Simulation summary

Compound & Symmetry & System & Theory & Remark & Electron affinity [eV] \\
\hline
SnPbS2 & P4/mmm & (110) surface, 14.6 Å film & GGA-PBE & - & 3.52 \\
Na$_3$In$_2$CoO$_6$(010) surface & C2/m & 4.7 Å slab & GGA-PBEsol & - & 3.16 \\
HfZrS$_4$ & C2/m & two-dimensional structure, 2 monolayers & GGA-PBEsol & - & 5.42 \\
Ga$_2$SeS & P3m1 & two-dimensional structure, 3 monolayers & PBEsol+D3(BJ) & doubtful & 3.80 \\